Simulation summary

PBEsol on HSE06 geometries run on zircon-type hafnium(IV) silicate, complex of Hf-site Y and a vacant O site, charge 0, spin 1/2, about Cs symmetry, nucleus: O with 1 Si at 1.63 Å and 2 Hf at 2.11 to 2.31 Å, 3.29 Å from the atom with the most spin, mean of 2 alike (remark: this charge is never the stable one; the sign means little, as η is near 1) finished: electric quadrupole interaction constant eQV_zz/h of O-17 = -2.72 MHz
r2SCAN on HSE06 geometries run on alpha-Al2O3 in R-3c, N on O's site next to Zn on Al's site, charge 0, spin 1, about C1 symmetry, nucleus: O with 4 Al at 1.85 to 2.03 Å, 2.7 Å from the atom with the most spin finished: electric quadrupole interaction constant eQV_zz/h of O-17 = 2.09 MHz, integrated spin magnetization in the atom's Voronoi volume = 0.044 electrons
r2SCAN on HSE06 geometries run on monoclinic hafnium dioxide, complex of O-site C and Hf-site La, charge +2, spin 1/2, on the O site with 3 Hf at a mean 2.08 Å, about C1 symmetry, nucleus: O with 1 C at 1.40 Å and 3 Hf at 2.22 to 2.39 Å, 1.4 Å from the atom with the most spin finished: electric quadrupole interaction constant eQV_zz/h of O-17 = -6.78 MHz, integrated spin magnetization in the atom's Voronoi volume = 0.101 electrons
r2SCAN on HSE06 geometries run on rutile SnO2 in P42/mnm, Al on Sn's site next to In on Sn's site, charge -1, spin 1/2, about Cs symmetry, nucleus: O with 1 Al at 2.06 Å, 1 Sn at 2.18 Å and 1 In at 2.31 Å, with the most spin finished: electric quadrupole interaction constant eQV_zz/h of O-17 = -11.1 MHz, integrated spin magnetization in the atom's Voronoi volume = 0.778 electrons
r2SCAN on HSE06 geometries run on rock-salt magnesium monoxide, complex of Mg-site Li and Mg-site Sc, charge +1, spin 1/2, about Cs symmetry, nucleus: O with 6 Mg at 2.08 to 2.14 Å, 2.93 Å from the atom with the most spin, mean of 2 alike (remark: HSE06, which gave the structure, may spread the hole too far) finished: electric quadrupole interaction constant eQV_zz/h of O-17 = -0.88 MHz, integrated spin magnetization in the atom's Voronoi volume = 0.046 electrons
DD-PBE0 on HSE06 geometries run on zircon-type ZrSiO4, Zr-site Y, charge 0, spin 1/2, about C1 symmetry, nucleus: O with 1 Si at 1.66 Å and 2 Zr at 2.22 to 2.29 Å, 2.32 Å from the atom with the most spin (remark: the defect's images may have set the spin's place; the sign means little, as η is near 1) finished: electric quadrupole interaction constant eQV_zz/h of O-17 = 4.16 MHz
r2SCAN on HSE06 geometries run on β-gallia, Ga-site Ir, charge +1, spin 1/2, on the Ga site with 6 O at a mean 2.00 Å, about Cs symmetry, nucleus: O with 2 Ga at 1.88 Å and 1 Ir at 1.95 Å, 1.95 Å from the atom with the most spin finished: electric quadrupole interaction constant eQV_zz/h of O-17 = 4.95 MHz, integrated spin magnetization in the atom's Voronoi volume = 0.140 electrons
r2SCAN on HSE06 geometries run on wurtzite zinc monoxide in P6_3mc, complex of Zn-site Ag and Zn-site Mg, charge 0, spin 1/2, about C1 symmetry, nucleus: O with 3 Zn at 1.94 to 1.99 Å and 1 Ag at 2.08 Å, 2.08 Å from the atom with the most spin finished: electric quadrupole interaction constant eQV_zz/h of O-17 = -1.95 MHz, integrated spin magnetization in the atom's Voronoi volume = 0.154 electrons
DD-PBE0 on HSE06 geometries run on ordered Hf0.5Zr0.5O2 in Pc, complex of Hf-site La and Hf-site W, polar orthorhombic phase, Hf and Zr in alternate (001) planes, charge -1, spin 1, about C1 symmetry, nucleus: O with 1 W at 2.07 Å, 1 Hf at 2.14 Å and 1 Zr at 2.15 Å, 2.07 Å from the atom with the most spin (remark: the sign means little, as η is near 1) finished: electric quadrupole interaction constant eQV_zz/h of O-17 = 2.69 MHz
r2SCAN on HSE06 geometries run on monoclinic zirconium oxide in P2_1/c, Zr-site Ni, charge -1, spin 1/2, about C1 symmetry, nucleus: O with 1 Ni at 1.87 Å and 2 Zr at 2.06 to 2.14 Å, 1.87 Å from the atom with the most spin finished: electric quadrupole interaction constant eQV_zz/h of O-17 = -5.64 MHz, integrated spin magnetization in the atom's Voronoi volume = -0.035 electrons
PBEsol on HSE06 geometries run on C-type yttrium(III) oxide, complex of Y-site Al and a vacant O site, charge +1, spin 1/2, on the Y site with 6 O at a mean 2.28 Å, about C1 symmetry, nucleus: O with 4 Y at 2.21 to 2.35 Å, 2.21 Å from the atom with the most spin (remark: the sign means little, as η is near 1) finished: electric quadrupole interaction constant eQV_zz/h of O-17 = 0.74 MHz
r2SCAN on HSE06 geometries run on α-quartz SiO2 in P3221, Ge on Si's site next to interstitial Li, charge 0, spin 1/2, about C1 symmetry, nucleus: O with 1 Si at 1.60 Å and 1 Ge at 1.81 Å, 1.81 Å from the atom with the most spin (remark: this charge is never the stable one) finished: electric quadrupole interaction constant eQV_zz/h of O-17 = -4.59 MHz, integrated spin magnetization in the atom's Voronoi volume = 0.169 electrons